DFT results

| Crystal | Symmetry | Case | Theory | Remark | Result |
|---|---|---|---|---|---|
| amorphous InGaZnO₄ quenched at 3 K/ps | - | O atom (bonded to 1 In, 1 Ga and 2 Zn; 3.04 Å from the defect) at an O vacancy (charge +2; the missing O was bonded to 2 In, 1 Ga and 1 Zn; nearest metals In at 2.4 Å, In at 2.5 Å, Zn at 2.5 Å, Ga at 2.9 Å and Ga at 3.4 Å) | r2SCAN | not checked against measurements; a learned potential made the glass; without the cell's charged background, about 0.2 eV higher per unit of positive charge; with the core hole its sign may differ | initial-state ΔBE(O 1s) vs. the O mean in the defect-free film 0.46 eV; initial-state oxygen 1s core-electron binding energy minus that of the same atom without the defect 0.23 eV |
| amorphous Al2O3 with 7.2 OH per nm² | - | bis(ethylcyclopentadienyl)ruthenium adsorbed on a full inhibitor layer of bis(dimethylamino)dimethylsilane (bound by SiMe2(NMe2)2 + H* → SiC4H12N* + C2H7N; 1.8 per nm²), 1.11 nm² cell, gas at 10 Pa | transition-state theory on ωB97M-V//r2SCAN+rVV10 | not checked against measurements; one patch of a glass that a learned potential made; the slab has a lower form; with estimated vibrations | log10 of the equilibrium fractional coverage by the intact molecule at 250 °C, ignoring reactions -7.4 |
| CHCHO(a) → CHCO(a) + H(a) on the W(110) facet | - | - | harmonic transition-state theory on r2SCAN+rVV10//rev-vdW-DF2 | the same calculation in rev-vdW-DF2 missed its lab check on barriers | log10 kf(200 °C) in s⁻¹ 7.6; log10 kf(300 °C) in s⁻¹ 8.5; log10 kf(400 °C) in s⁻¹ 9.2; log10 of the backward rate constant in site⁻¹ s⁻¹ at 300 °C and unit coverages 1.7 |
| wurtzite Al0.67Sc0.33N with In on 8.33% of the cation sites | - | stress-free, one quasi-random Al28Sc16In4N48 cell | r2SCAN+rVV10 | - | longitudinal bulk acoustic wave velocity along the c axis, open circuit 8.27 km/s |
| *CH₃CH₂OH → *CH₃CH₂O + *H on Rh(111) predosed with chlorine to 6.0 atoms nm⁻² | - | 1.01 nm² cell | optB88-vdW//rev-vdW-DF2 | the same calculation in rev-vdW-DF2 missed its lab check on clean surfaces' barriers | forward activation barrier from the adsorbed reactant 1.14 eV; reverse barrier referenced to the products adsorbed separately 0.70 eV; transition-state energy relative to that on the clean surface, both referenced to the gas phase 0.14 eV |
| hexagonal niobium disilicide (NbSi₂) | P6₂22 | boron-for-silicon substitution | RPBE | not checked against measurements | formation energy above that of the most favorable B site, at the Nb-rich extreme where the formation energy of a native defect falls to zero 0.00 eV; formation energy above that of the most favorable B site, at the Si-rich extreme where the formation energy of a native defect falls to zero 1.53 eV; formation energy relative to the most stable B site, at the midpoint of the chemical potential range 0.48 eV |
| O-deficient site (V_O) with added S close to the a-SiO₂/a-InGaZnO₄ interface | - | 1.3 Å into the amorphous InGaZnO4 from interface 1 | r2SCAN | one site in one model; shallow levels aren't counted; includes a wider rearrangement of the stack | lowest-formation-energy charge state with the Fermi level at the valence band edge of amorphous InGaZnO₄ 4 e; q at EF = E_CBM of amorphous InGaZnO₄ 0.00 e |
| tetragonal (P42/nmc) ZrO2 with N on 6.25% of the anion sites and compensating vacancies on 3.12% of the O sites | - | stress-free, Zr32O58N4 cell | HSE06 | not checked against measurements | calculated energy gap (counting any defect levels) 4.90 eV |
| neutral K atom interacting with a neutral Ru atom in vacuum | - | lowest electronic state found, positive if the Ru end is positive | scalar-relativistic r2SCAN | - | dipole moment function μ(R) at R = 0.6 Å -1.28 D; dipole moment function μ(R) at R = 0.7 Å -0.90 D; dipole moment function μ(R) at R = 0.8 Å -0.35 D; dipole moment function μ(R) at R = 0.9 Å 0.81 D; dipole moment function μ(R) at R = 1 Å 1.78 D; dipole moment function μ(R) at R = 1.1 Å 1.24 D |
| a shorted capacitor of tetragonal (P4mm) PbTiO3 (001) between SrO-ended SrRuO3(001) electrodes | - | 17 cation planes thick, ending in TiO2, cubic perovskite SrRuO3 strained to fit the film, abrupt single-domain model, with Zr in place of all the outermost cations at its top interface, polarized toward the top interface | TASK on r2SCAN+rVV10 geometries | the same calculation in HSE06 missed its lab check; sensitive to spin; a band edge is near the Fermi level in r2SCAN+rVV10, so carriers may spill into the film | n-type SBH (polarization away from the interface) 2.07 eV; n-type SBH (polarization into the interface) 0.39 eV; depth of the valence-band maximum below the electrode Fermi level (P away from the interface) 0.41 eV; hole injection barrier at the electrode to which the polarization points 2.09 eV |
| adsorbed Cl atom (Cl_ad) on free-standing monolayer 1T-HfSe₂ | - | - | rev-vdW-DF2 | a shallow level, mostly set by the cell's size; depends on the cell's size; one charge is never the lowest in HSE06 (negative U); such values missed their lab check | (-/0) charge transition level above the VBM 0.18 eV; (-/0) charge transition level below the CBM 0.39 eV; vacuum-referenced (0/-1) charge transition level -5.51 eV |
| the gas-phase dissociative ionization e⁻ + SiCl2(OEt) → SiCl2⁺ + OEt + 2 e⁻ | - | - | CCSD(T)//ωB97X-D3(BJ) | not checked against measurements; a structure keeps a stray imaginary mode | thermodynamic threshold energy at 0 K 12.69 eV |